Calculated properties

Formula & Case & Functional & Remark & Result \\
\hline
P replacing Si at the CoSi$_2$(111)/w-AlN(000-1) coincidence interface (Si-terminated CoSi$_2$, N-terminated AlN) & one solute atom per 1.10 nm², matched at 9:13 surface cells, rotated by 13.9°, AlN strained by 0.7% and 0.7% & DFT-PBEsol & not checked against measurements; an idealized interface, with no sites tried inside the AlN & energy of the solute at its most stable segregation site minus that on a substitutional site in bulk CoSi$_2$ -0.07 eV \\
Ru substituting for Si at the coincidence interface of Si-terminated CoSi2(111) with two sheets of graphene & substituting on the most compressed Si site, one solute atom per 1.10 nm², matched at 3:7 surface cells, rotated by 10.9°, graphene strained by 0.1% and 0.1% & r²SCAN+rVV10 & not checked against measurements; an idealized interface, with no sites tried inside the graphene & E$_{seg}$ relative to a substitutional site in bulk CoSi$_2$ (negative if bound) -0.15 eV \\
Cl-for-Si substitution at the Ti(0001)/Si-terminated CoSi$_2$(111) CSL interface & substituting on the most open Si site, one solute atom per 0.86 nm², matched at 7:12 surface cells, rotated by 10.9°, Ti strained by -2.2% and -2.2% & DFT-r2SCAN & not checked against measurements; an idealized interface, with no sites tried inside the Ti; the partner has distorted; the host has moments that may be an artifact; the interface was relaxed in a higher electronic state & E$_{seg}$ relative to a substitutional site in bulk CoSi$_2$ (negative if bound) 0.20 eV \\
Ag replacing Si at the coincidence-lattice interface between Si-terminated CoSi$_2$(111) and β-Si$_3$N$_4$(0001) & one solute atom per 0.49 nm², matched at 4:1 surface cells, rotated by 0°, Si3N4 strained by -1.2% and -1.2% & DFT-PBEsol & not checked against measurements; an idealized interface, with no sites tried inside the Si3N4; depends on the coverage, as the cell is narrow & energy of the solute at its most stable segregation site minus that on a substitutional site in bulk CoSi$_2$ -0.41 eV \\